Simulation summary

crystal, case, functional, remark, thermochemical threshold energy at 0 K [eV]
gas-phase electron-impact dissociative ionization e + CHFClBr → CHClBr⁺ + F + 2e, -, r2SCAN-D4//ωB97X-D3(BJ), -, 12.70
CF2Cl⁻ formation by electron attachment to gas-phase CF2ClI with loss of a neutral iodine atom, -, B2GP-PLYP-D3(BJ)//ωB97X-D3(BJ), not checked against measurements, 0.05
the gas-phase ion-pair formation e⁻ + IrCp(C2Me2)(CO) → IrCp(C2Me2)⁻ + CO⁺ + e⁻, C2Me2: 2-butyne, ωB97M-V//ωB97X-D3(BJ), not checked against measurements, 15.19
gas-phase dissociative ionization e⁻ + Ga(NMe2) → Ga + NMe2⁺ + 2 e⁻, -, PBE0-D3(BJ)//ωB97X-D3(BJ), "not checked against measurements; a ground state's spin is unsure; the ion is taken intact, though it has a lower isomer", 11.69
dipolar dissociation (DD) channel e⁻ + CI2 → I⁻ + [CI]⁺ + e⁻ (gas phase), -, ωB97M-V//ωB97X-D3(BJ), not checked against measurements, 7.62
SiF⁻ formation by electron attachment to gas-phase SiHF with loss of a neutral hydrogen atom, -, B2GP-PLYP-D3(BJ)//ωB97X-D3(BJ), not checked against measurements, 2.28
gas-phase dissociative electron attachment e⁻ + ZnMePh → ZnMe + Ph⁻, -, B2GP-PLYP-D3(BJ)//ωB97X-D3(BJ), not checked against measurements, 2.52
gas-phase dissociative electron attachment e⁻ + Hf(NHMe)(OMe)3 → Hf(NHMe)(OMe)2 + OCH3⁻, -, PBE0-D3(BJ)//ωB97X-D3(BJ), not checked against measurements, 3.51
the gas-phase dissociative electron attachment e⁻ + Ta(SiH3)Cl4 → TaCl4⁻ + SiH3, -, PBE0-D3(BJ)//ωB97X-D3(BJ), not checked against measurements; a ground state's spin is unsure, 0.10
gas-phase dissociative ionization e⁻ + Ga(C5Me5)Me → GaMe + C5Me5⁺ + 2 e⁻, -, ωB97M-V//ωB97X-D3(BJ), not checked against measurements, 7.86
gas-phase dissociative electron attachment e⁻ + BMe2(SiCl3) → BMe(SiCl3)⁻ + CH3, -, B2GP-PLYP-D3(BJ)//ωB97X-D3(BJ), not checked against measurements, 2.79
gas-phase dissociative ionization e⁻ + Co(CO)(NO)(SMe2) → Co(NO)(SMe2) + CO⁺ + 2 e⁻, -, ωB97M-V//ωB97X-D3(BJ), not checked against measurements; spin-contaminated, 15.51
gas-phase dissociative electron attachment e⁻ + Ni(MeCp)H → NiH + MeCp⁻, -, ωB97M-V//ωB97X-D3(BJ), not checked against measurements, 1.04
ionizing collision of an electron with a free MoOBr molecule producing MoO + Br⁺ + 2e, -, PBE0-D3(BJ)//ωB97X-D3(BJ), not checked against measurements, 15.81
gas-phase dissociative ionization e⁻ + HfCp(OMe)3 → HfCp(OMe)2⁺ + OCH3 + 2 e⁻, -, r2SCAN-D4//ωB97X-D3(BJ), not checked against measurements, 10.37
the gas-phase dissociative electron attachment e⁻ + AlH2(OMe) → AlH2⁻ + OCH3, -, CCSD(T)//ωB97X-D3(BJ), not checked against measurements, 3.90